Calculated properties

the reaction Me-amd* → CH3NC(CH3)NCH2* + H* on Ru(0001) (Me-amd: N,N'-dimethylacetamidinate) was studied in optB88-vdW//rev-vdW-DF2 (remark: not checked against measurements), where its ΔEr (each adsorbed species calculated separately) equals -0.33 eV. breakdown of CHCCHCCH already adsorbed on molybdenum (110) into CHCCH* and CHC* was studied in RPBE//rev-vdW-DF2 (remark: not checked against measurements), where its ΔEr (each adsorbed species calculated separately) equals -0.30 eV.